Calculated properties

Crystal  Case  Theory  Remark  Electron impact energy at maximum σ$_{ion}$ [eV]
gaseous SiH2(OH2)  name: aquadihydridosilicon  binary-encounter-Bethe (BEB) theory on G0W0 levels//ωB97X-D3(BJ)  not checked against measurements  59